Simulation summary

Within PBE, a 2D sheet of BiInSe3 (uniaxial strain ε_yy = +3.6%, y in-plane and ⊥ shortest lattice vector) is found to have a transverse strain in the plane of -1.154 %. murashkoite (FeP) (sheared by +1.12% between the [010] and [001] axes) was studied in PBEsol, where its mean distance to the nearest neighbour equals 2.215 Å, its shortest distance from Fe to its first shell of neighbours equals 2.215 Å and its longest distance from Fe to its first shell of neighbours equals 2.319 Å.